Crystal, Space group, Case, Theory, Calculated smallest direct gap [eV]
orthorhombic CsBrF2, Pnnm, (010) in-plane biaxial strain of +1%, evGW0@r²SCAN, 8.279